Rh2Al5 (P63/mmc): calculated and measured properties

Lattice constant c: measured: 7.854 Å (D8_11) | calculated: PBEsol 7.829 Å; r2SCAN 7.839 Å
Lattice constant a: measured: 7.893 Å (D8_11) | calculated: PBEsol 7.879 Å; r2SCAN 7.897 Å